Computed values

According to HSE06, a pair made of substitutional As on the Ge site and substitutional As on the Ge site in rutile GeO2 (charge +1, spin 1/2, about C2v symmetry, nucleus: Ge with 6 O at 1.86 to 1.91 Å, 3.44 Å from the atom with the most spin, mean of 2 alike) (remark: this charge is never the stable one) has a C_Q(⁷³Ge) of 18.0 MHz, an electric field gradient asymmetry parameter of 0.58, a site spin magnetisation (Voronoi-cell integration) of 0.006 electrons, an atomic s spin population ρ_s (PAW sphere) of 0.005 electrons, a p-projected spin magnetization within the atom's PAW sphere of 0.002 electrons and a d contribution to the site's PAW-sphere spin magnetisation of 0.001 electrons.